DFT results

formula; case; method; remark; result
a-InGaZnO4 cooled at a rate of 3 × 10¹² K/s; "Zn atom (bonded to 4 O; 3.93 Å from the defect) at an O vacancy (charge +2; the missing O was bonded to 3 In; nearest metals In at 2.2 Å, In at 2.3 Å, In at 2.4 Å, Zn at 2.8 Å and Ga at 3.4 Å)"; LAK on r2SCAN geometries; "such values missed their lab check; a learned potential made the glass; includes a lasting rearrangement of the glass"; quadrupole coupling C_Q of ⁶⁷Zn 26.0 MHz
bare AlN(10-10); "surface Al atom (bonded to 3 N, and to C of the adsorbate; 0.2 Å above the adsorbate-free surface's top heavy atom) beside reacted SiMe3(NMe2) (split into C4H12NSi (on Al and N) and CH3 (on Al)), coverage 1.08 per nm²"; r2SCAN ΔSCF on r2SCAN+rVV10 geometries; "its lab check passed, but had no case like this; other products may be lower"; "core-level Al 2p3/2 binding-energy shift (relative to the substrate's own line) 0.44 eV; initial-state part of the Al 2p3/2 shift (relative to the substrate's own line) 0.30 eV; final-state (screening) part of the Al 2p3/2 shift (relative to the substrate's own line) 0.14 eV"
atomic F adsorbed on GaAs(100)-(2×2), ending in As-S pairs; surface concentration 0.78E14 cm-2; r2SCAN+rVV10; a bond of the surface opens; "net Bader charge on the adsorbate -0.76 e; vacuum level shift on adsorption 0.06 eV; magnitude of the adsorbate's Hirshfeld spin moment 0.06 μB"
N on O's site in amorphous In-Ga-Zn oxide (In:Ga:Zn = 3:1:1); charge +1, as N bonded to an O, with O bonded to In at 2.19 Å, and N bonded to In at 2.12 Å, In at 2.13 Å, In at 2.18 Å; DFT-r2SCAN; a learned potential made the glass; "O-N bond length 1.468 Å; highest harmonic wavenumber of the defect's atoms, with the host held 846 cm-1; Bader charge of that O -0.88 e; Bader charge of that N -0.87 e"
hydrolysis of the Ge–H bond in the germanium cluster model Ge(GeH3)2F–H in aqueous solution; 3 additional explicit water molecules, pure water, associative mechanism; LC-ωPBE-D3(BJ)/SMD//B3LYP-D4; "this method missed its lab check; ωB97M-V's barriers for Ge and SiGe are far above those from measured etch rates"; "Gibbs energy barrier at 25 °C (largest rise from the reactants or any minimum reached first) 138.7 kJ/mol; log10 of the Eyring rate per bond in s⁻¹ (25 °C, in pure water) -11.5"
the gas-phase dissociative electron attachment e⁻ + PH(tBu) → P(tBu)⁻ + H; -; B2GP-PLYP-D3(BJ)//ωB97X-D3(BJ); not checked against measurements; thermochemical threshold energy at 0 K 2.40 eV
HCl on fluorinated wurtzite ZnO(10-10) with 11.9 F/nm²; 0.75 intact molecules per nm²; rev-vdW-DF2//r2SCAN+rVV10; "not checked against measurements; the surface is metastable, as it has a lower form; at best metastable, as a reacted form is lower in r2SCAN+rVV10"; adsorption energy (negative if bound) -0.30 eV
gas-phase dissociation AsCl2(OEt)⁺ → AsCl(OEt)⁺ + Cl; -; ωB97M-V//ωB97X-D3(BJ); "not checked against measurements; the ion is at best metastable"; dissociation energy at 0 K 1.14 eV
2H-tungsten diselenide; Cu at an interstitial site (Cu_i); DD-RSH-CAM; -; "distance from the Cu atom to its nearest neighbour, Se (charge +1) 2.28 Å; distance from the Cu atom to its nearest neighbour, Se (charge 0) 2.53 Å"
vacuum-separated HfO2 (100) slab containing 5 cation planes and constructed from the non-centrosymmetric orthorhombic structure (space group Pca2_1); bulk polarization along c, pristine surfaces; HSE06 on r2SCAN+rVV10 geometries; "this method missed its lab check; the k-mesh can miss a band edge"; ionisation energy (from the bulk band edge, mean of both faces) 8.77 eV
amorphous In-Ga-Zn-O (In:Ga:Zn = 1:1:2); O atom (bonded to 1 Ga and 2 Zn at 1.86 to 2.06 Å), defect-free, melt-quenched sample 3; DFT-r2SCAN; "such values missed their lab check; a learned potential made the glass"; "quadrupole coupling C_Q of ¹⁷O 3.70 MHz; field-gradient asymmetry η 0.66"
gas-phase dissociation NiPr⁻ → iPr⁻ + N; parent molecule: isopropylnitrene; ωB97M-V//ωB97X-D3(BJ); not checked against measurements; dissociation energy at 0 K 3.69 eV
OH-terminated amorphous Al2O3 (7.2 OH nm⁻²); "MoO2Cl2 adsorbed on a full inhibitor layer of pyridine (bound by pyridine → pyridine*; 0.9 per nm²), surface cell area 1.11 nm²"; optB88-vdW//r2SCAN+rVV10; "not checked against measurements; one patch of a glass that a learned potential made; the slab has a lower form"; molecular adsorption energy (negative if bound) -1.74 eV
gaseous SiBr(NMe2)3⁻; doublet, anion of: bromotris(dimethylamino)silane; ωB97X-D3(BJ); the ion is at best metastable; "Si-Br distance 3.017 Å; shortest Si-N distance (center to ligand) 1.751 Å; longest Si-N distance (center to ligand) 1.768 Å; smallest Br-Si-N angle 88 degrees; largest Br-Si-N angle 146 degrees; smallest N-Si-N angle 101 degrees"
an isolated pair of neutral Ru and Cd atoms; lowest electronic state found, relative to the separate atoms; scalar-relativistic Hartree-Fock; not checked against measurements; "interaction energy (0.8 Å apart) 585.9 eV; interaction energy (0.9 Å apart) 355.8 eV; interaction energy (1 Å apart) 226.2 eV; interaction energy (1.1 Å apart) 149.2 eV; interaction energy (1.2 Å apart) 100.1 eV; interaction energy (1.3 Å apart) 67.98 eV"
single Ir dopant replacing a host atom 2.2 Å under the W(110) surface; -; rev-vdW-DF2; this method missed its lab check on pure metals; "substitution energy (Ir taken from solid Ir, W returned to solid W) 0.71 eV; segregation energy (from the like site 4.4 Å deep, negative if this site is favored) 0.01 eV"